Calculated properties

1. K2NiF4-type Ca2SiO4 [I4/mmm], W substituting for Si, 1 in 5: PBEsol+U net spin moment of the cell 2 μB, largest spin moment on one atom 1.249 μB
2. Ca2BiTaO6 [R-3], substitutional Zr impurity at the Bi site, 1 out of 4: r2SCAN+rVV10 (remark: doubtful) net spin moment of the cell 0.481 μB, largest spin moment on one atom 0.021 μB
3. AuInCr4S8 [F-43m], neutral Cr self-interstitial, 28 atoms/cell: LAK (remark: doubtful: the moment doesn't fit the electron count, so bands are partly filled on this k-mesh) net spin moment of the cell 29.2 μB, largest spin moment on one atom 3.832 μB
4. TeO3 [R-3c], Mn substituting for Te, 6.25% Mn: DFT (r2SCAN) net spin moment of the cell 1 μB, largest spin moment on one atom 1.977 μB
5. BeAgVO4 [I-4], neutral Be-on-Ag antisite, 35 atoms/cell: DFT (r2SCAN) net spin moment of the cell 1 μB, largest spin moment on one atom 0.212 μB
6. BeHgGeSe4 [I-4], Sb substituting for Ge, 1 in 5: BLYP (remark: doubtful: the moment doesn't fit the electron count, so bands are partly filled on this k-mesh) net spin moment of the cell 0.633 μB, largest spin moment on one atom 0.078 μB
7. Fr2AgGaF6 [Fm-3m], substitutional Cd impurity at the Ga site, 1 out of 4: DFT (PBEsol) (remark: doubtful) net spin moment of the cell 0.250 μB, largest spin moment on one atom 0.049 μB
8. LaNi2O4 [C2/c], substitutional K impurity at the La site, 1 out of 4: DFT (r2SCAN) net spin moment of the cell 6 μB, largest spin moment on one atom 0.722 μB
9. CaTiO3 [R-3], substitutional N impurity at the O site, 1 out of 24: r2SCAN+D3(BJ)-ATM net spin moment of the cell 1 μB, largest spin moment on one atom 0.667 μB
10. GaAl2As3 [P3m1], Ge substituting for As (next to 1 Al and 3 Ga), 1 in 12: DFT (PBEsol) (remark: doubtful) net spin moment of the cell 0.084 μB, largest spin moment on one atom 0.007 μB
11. beta-InSe, substitutional Ti impurity at the In site, 1 out of 16: SOGGA net spin moment of the cell 0.995 μB, largest spin moment on one atom 0.722 μB
12. Sb2Se2Te [R3m], substitutional Re impurity at the Sb site (next to 6 Se), Re doping level: 12.5%: BEEF-vdW net spin moment of the cell 2.001 μB, largest spin moment on one atom 1.310 μB
13. AsOF [Cc], substitutional Si impurity at the As site, 1 out of 12: r2SCAN+rVV10 net spin moment of the cell 1 μB
14. Sc2S3 [Fddd], substitutional Ti impurity at the Sc site (site 1 of 2), 1 out of 16: r2SCAN+rVV10 net spin moment of the cell 1 μB, largest spin moment on one atom 0.710 μB
15. ordered In0.25Al0.75P0.5As0.5 [P3m1], substitutional S impurity at the P site (next to 1 Al and 3 In), 1 out of 18: hybrid DFT (HSE06) (remark: doubtful) net spin moment of the cell 1 μB
16. CoMnO3 [R-3], neutral vacant Mn site, 40 atoms/cell: r2SCAN+rVV10 net spin moment of the cell 7 μB, largest spin moment on one atom 2.792 μB
17. ordered As2S1.5Te1.5, substitutional Bi impurity at the Te site (6-fold site) in a sheet, 1 out of 6: PBEsol+D3(BJ) (remark: doubtful) net spin moment of the cell 0.319 μB, largest spin moment on one atom 0.048 μB
18. Ba2ScBiO6 [Fm-3m], substitutional Hf impurity at the Bi site, 1 out of 4: hybrid DFT (HSE06) (remark: doubtful) net spin moment of the cell 1 μB
19. WAlO4 [Cmmm], substitutional Re impurity at the W site, 1 out of 4: N12 net spin moment of the cell 0.998 μB
20. NaNiO6I [P312], neutral Ni interstitial, 27-atom cell: r2SCAN+rVV10 net spin moment of the cell 4 μB, largest spin moment on one atom 0.920 μB
21. IrAg2Zn5 [C2/m], substitutional Fe impurity at the Ir site, 1 out of 4: hybrid DFT (HSE06) (remark: doubtful) net spin moment of the cell 2.496 μB
22. CaMn2SnO6 [R3], Mg substituting for Mn (site 2 of 2), 1 in 8: DFT-LDA net spin moment of the cell 27 μB, largest spin moment on one atom 4.588 μB
23. MgAgP [F-43m], neutral P-on-Mg antisite, 24-atom cell: WC (remark: doubtful) net spin moment of the cell 0.298 μB, largest spin moment on one atom 0.094 μB
24. LiCa3SbO6 [R-3c], substitutional Na impurity at the Ca site, 1 out of 12: DFT (r2SCAN) net spin moment of the cell 1 μB, largest spin moment on one atom 0.078 μB